Calculated properties

Compound & Symmetry & Case & Method & N(E) within ~0.2 eV of E_F [states/eV per atom] \\
\hline
LuTiSi & P4/nmm, no. 129 & with the lattice vectors of LuTiGe & r2SCAN+SOC & 0.785 \\